Computed values

| crystal | space group | system | functional | shear modulus [GPa] | Young's modulus [GPa] |
|---|---|---|---|---|---|
| hexagonal GeSb4Te7 | P-3m1 | no spin | r2SCAN+rVV10 | 22.7 | 55.6 |
| Zr2Ni3Si4 | Cmce | - | r²SCAN | 104 | 263 |
| Mg4Ag3Sn | Im-3m | - | r²SCAN | 21 | 58 |
| NbNiOs | Cmcm | - | r2SCAN+rVV10 | 82 | 224 |
| NaSr4B3N6 | Im-3m | - | r²SCAN | 44 | 111 |
| Cu4TiS4 | I-42m | - | r²SCAN | 40 | 103 |
| Mg2Ag5Cd5 | C2/m | - | r²SCAN | 19 | 52 |
| YNi4Al | Cmmm | - | r²SCAN | 73 | 189 |
| Cu3GaS4 | I-42m | - | r2SCAN+rVV10 | 26 | 71 |
| GdScO3 | Pnma | - | r2SCAN+rVV10 | 90 | 232 |
| UMn | Fd-3m | - | r²SCAN | 103 | 229 |
| CrPd23Sb12Te12 | R3 | - | r²SCAN | 28 | 78 |